First-principles data

Q: What does transition-state theory on HSE06-D3(BJ)//r2SCAN+rVV10 give for the reaction O-H* + MoCl5 → O-MoCl4* + HCl at a full inhibitor layer of (3-aminopropyl)triethoxysilane (bound by APTES + H* → SiC7H18NO2* + C2H6O; 1.4 per nm²) on amorphous SiO2 with 4.1×10¹⁴ OH/cm² (supercell area 1.45 nm², p_gas = 10 Pa) (remark: not checked against measurements; an unconfirmed saddle; one patch of a glass that a learned potential made; the slab has a lower form; with estimated vibrations)?
A: The log10[k(400 °C)/s⁻¹] for the adsorbed precursor state reacting is 5.4.

Task: estimate the transition-state theory on optB88-vdW//r2SCAN+rVV10 result for the reaction Ru(tmm)(CO)3 → Ru(tmm)(CO)2* + CO* (Ru(tmm)(CO)3 = tricarbonyl(trimethylenemethane)ruthenium) at a full inhibitor layer of benzaldehyde (bound by benzaldehyde → C7H5O* + ½ H2; 2.5 per nm²), less one molecule per cell, on bare Ru(0001) slab (supercell area 1.57 nm², p_gas = 10 Pa) (remark: not checked against measurements; from a constrained structure, not a true saddle; the inhibitors move aside, over an unknown barrier; the rate leaves out the wait in a deeper state, so may be far too fast; the top may be a constrained point on the way into the layer; with estimated vibrations).
Answer: log10[k(250 °C)/s⁻¹] for the adsorbed precursor state reacting 6.6

Task: estimate the transition-state theory on ωB97M-V//r2SCAN+rVV10 result for the reaction N-H* + HfCl4 → N-HfCl3* + HCl on β-Si3N4(0001) with 6.0 OH and 6.0 NH per nm² (1.50 nm² cell, gas at 10 Pa) (remark: r2SCAN+rVV10 missed its lab check on sticking probabilities; a higher saddle may lie on the way; a lower path may exist; includes a surface proton's move; other bonds change too; the slab has a lower form; with estimated vibrations).
Answer: log10[k(250 °C)/s⁻¹] for the adsorbed precursor state reacting -12.4

Q: What does transition-state theory on optB88-vdW//r2SCAN+rVV10 give for the reaction Mo(cht)(CO)3 → Mo(cht)(CO)2* + CO (Mo(cht)(CO)3 = tricarbonyl(cycloheptatriene)molybdenum) at a full inhibitor layer of aniline (bound by aniline + OH* → C6H6N* + H2O; 4.5 per nm²) on amorphous Al2O3 with 7.2 OH per nm² (1.11 nm² cell, gas at 10 Pa) (remark: not checked against measurements; a structure isn't fully relaxed; from a constrained structure, not a true saddle; one patch of a glass that a learned potential made; other bonds change too; the slab has a lower form; with estimated vibrations)?
A: The log10[k(250 °C)/s⁻¹] for the adsorbed precursor state reacting is -73.6.

Task: estimate the transition-state theory on optB88-vdW//r2SCAN+rVV10 result for the reaction MoO2Br2 → MoO2Br* + Br* on amorphous HfO2 with 6.7 OH per nm² (1.19 nm² cell, gas at 10 Pa) (remark: r2SCAN+rVV10 missed its lab check on sticking probabilities; a lower path may exist; one patch of a glass that a learned potential made; other bonds change too; the saddle may be that of another motion; with estimated vibrations).
Answer: log10[k(250 °C)/s⁻¹] for the adsorbed precursor state reacting 7.6

Q: What does transition-state theory on rev-vdW-DF2//r2SCAN+rVV10 give for the reaction [S]* + Mo(C6H6)2 → [S]Mo(C6H6)* + C6H6 at a full inhibitor layer of butanethiol (bound by BuSH → C4H9* + S* + ½ H2; 2.7 per nm²) on bare W(110) slab (supercell area 1.48 nm², p_gas = 10 Pa) (remark: not checked against measurements; an unconfirmed saddle; with estimated vibrations)?
A: The log10[k(250 °C)/s⁻¹] for the adsorbed precursor state reacting is -8.8.

Task: estimate the transition-state theory on optB88-vdW//r2SCAN+rVV10 result for the reaction Si2Cl6 → Si2Cl5* + Cl* at a full inhibitor layer of butanethiol (bound by BuSH → C4H9S* + ½ H2; 6.1 per nm²), less one molecule per cell, on bare Cu(111) slab (supercell area 1.48 nm², p_gas = 10 Pa) (remark: not checked against measurements; the inhibitors move aside, over an unknown barrier; with estimated vibrations).
Answer: log10[k(400 °C)/s⁻¹] for the adsorbed precursor state reacting -2.1